First-principles data

Task: estimate the HSE06 on r²SCAN+rVV10 geometries result for an unsupported (010) nanosheet comprising 6 cationic layers of m-HfO2 (P21/c) (per face and per 26 Å² cell: 1 O exchanged, each for 2 F) (remark: this method missed its lab check; the k-mesh can miss a band edge).
Answer: depth of the bulk valence band maximum below the average of the two surface vacuum levels 9.10 eV

Task: estimate the r²SCAN+rVV10 result for a free-standing (-111) film of 5 cation layers cut from monoclinic (P21/c) ZrO2 (with 1 H2O taken up on each face per 44 Å² cell) (remark: the same calculation in HSE06 missed its lab check; sensitive to the arrangement of H; the k-mesh can miss a band edge).
Answer: depth of the bulk valence band maximum below the average of the two surface vacuum levels 6.49 eV

Q: What does HSE06 on r²SCAN+rVV10 geometries give for an unsupported (001) nanosheet comprising 6 cationic layers of m-Hf0.5Zr0.5O2 (P21/c) (27 Å² in-plane cell with alternate Hf and Zr layers, 2 O replaced by 2 × 2 F at each of the two surfaces) (remark: not checked against measurements; the k-mesh can miss a band edge)?
A: The ionisation energy (mean of both faces) is 10.37 eV, the EA (average of both surfaces) is 4.84 eV and the calculated E_gap (counting any surface states) is 5.53 eV.